{"formula": "Cu₂FeGaRh₂O₇", "sg": "R3m, No. 160", "xc": "r2SCAN+U", "stabilization energy of the most stable spin configuration found, collinear or not, relative to the trial's own configuration [meV per magnetic atom]": 21.1, "energy gain of noncollinear order at fixed geometry [meV per magnetic atom]": 25.7, "spin-spin angle θij of the nearest noncollinear pair [deg]": 120, "energy gain of noncollinear order over the lowest collinear state [meV per magnetic atom]": 21.1, "energy lowering from the most stable planar or collinear to a non-coplanar spin structure [meV per magnetic atom]": 0.0, "magnetization allowing for noncollinear spins [T]": 0.00}
{"formula": "HgMnS2", "sg": "R3m", "xc": "r2SCAN meta-GGA", "min(E_non-FM) − EFM [meV per magnetic atom]": -81}
{"formula": "sodium cadmium oxide Na₄CdO₃", "sg": "I4̄m2, No. 119", "case": "(103) face", "xc": "r2SCAN+rVV10", "remark": "may be polar", "surface energy γ [J m⁻²]": 0.59}
{"formula": "aluminum rhodium oxide Al₃RhO₆", "sg": "R3, No. 146", "xc": "r2SCAN+rVV10", "total magnetic moment per atom [Bohr magnetons per atom]": 0.00}
{"formula": "magnesium zinc beryllium oxide MgZnBeO₃", "sg": "Cc, No. 9", "xc": "r2SCAN meta-GGA", "mean atomic volume [Å^3/atom]": 9.8}
{"formula": "Re4OsC", "sg": "P-3m1", "xc": "the RPA on the bulk modulus (on r2SCAN's orbitals)", "RPA bulk modulus [GPa]": 396}
{"formula": "thallium osmium oxide TlOsO₃", "sg": "R3̄, No. 148", "case": "transition: Néel", "xc": "r2SCAN linear response", "Néel temperature in the mean-field approximation (linear response) [K]": 975, "Curie-Weiss temperature from linear response [K]": -1045, "magnon bandwidth from linear-response theory [meV]": 222, "magnon velocity vm calculated by the linear-response method [km s⁻¹]": 81.5}
{"formula": "(022̄1) intermetallic Cr₂Mn surface", "sg": "P3̄m1, No. 164", "xc": "r2SCAN+rVV10", "electron work function [eV]": 4.17}